When tetragonal Ba2RuSnO6 (space group P4/mmm) is calculated with MACE-MPA-0 (machine-learned potential), the shear modulus (Hill average) is 74.05 GPa, the Young's modulus (Hill average) is 189.2 GPa, the elastic constant C11 is 231.5 GPa, the elastic constant C12 is 99.18 GPa, the elastic constant C13 is 95.97 GPa and the elastic constant C33 is 231.4 GPa.

We ran PET-OMat-S (machine-learned potential) on orthorhombic VPd5 (space group Cmmm) and found that its shear modulus (Hill average) is 71.88 GPa, its Young's modulus (Hill average) is 189.4 GPa, its Poisson's ratio (Hill average) is 0.318, its longitudinal speed of sound in a polycrystal is 4.979 km/s, its transverse speed of sound in a polycrystal is 2.574 km/s and its elastic Debye temperature is 348.9 K.